Q: What does r2SCAN + T-matrix and Boltzmann transport give for the point defect Ir(Si) in 3C-silicon carbide [F-43m] (charge +1, no free-carrier scattering, 1e20 defects/cm³) (remark: this method missed its lab check on dopants that give free carriers; the defect's scattering is probably a little low)?
A: The mean phonon-defect scattering rate at 2 THz (force-constant perturbation only) is 0.029 ns⁻¹, the mean phonon-defect scattering rate at 3 THz (force-constant perturbation only) is 0.17 ns⁻¹, the mean phonon-defect scattering rate at 4 THz (force-constant perturbation only) is 0.62 ns⁻¹, the mean phonon-defect scattering rate at 6 THz (force-constant perturbation only) is 5.7 ns⁻¹, the mean phonon-defect scattering rate at 8 THz (force-constant perturbation only) is 91 ns⁻¹ and the mean phonon-defect scattering rate at 12 THz (force-constant perturbation only) is 47 ns⁻¹.

Q: What does HSE06 (partly with r2SCAN force constants) + T-matrix and Boltzmann transport give for the point defect Cd(Al) in alpha-aluminum oxide [R-3c] (charge -1, no free-carrier scattering, 1e20 defects/cm³) (remark: the same calculation in r2SCAN missed its lab check on dopants that give free carriers; the defect's scattering is probably a little low)?
A: The mean phonon-defect scattering rate at 2 THz (force-constant perturbation only) is 0.39 ns⁻¹, the mean phonon-defect scattering rate at 3 THz (force-constant perturbation only) is 2.1 ns⁻¹, the mean phonon-defect scattering rate at 4 THz (force-constant perturbation only) is 7.7 ns⁻¹, the mean phonon-defect scattering rate at 6 THz (force-constant perturbation only) is 92 ns⁻¹, the mean phonon-defect scattering rate at 8 THz (force-constant perturbation only) is 110 ns⁻¹ and the mean phonon-defect scattering rate at 12 THz (force-constant perturbation only) is 150 ns⁻¹.